Simulation summary

[DFT (r2SCAN)] SrMgAg2 intermetallic in R-3m, rhombohedral: theoretical band gap = 0.0 eV
[DFT (r2SCAN)] BaMg2SbBi in P3m1, trigonal: electron effective mass = 0.34 m₀
[DFT (r2SCAN)] MgV2Ga4 intermetallic in I4/mmm, tetragonal: ΔH_f = -0.2 eV per atom
[hybrid DFT (HSE06)] LiAl2BiO6 in R3: theoretical band gap = 2.6 eV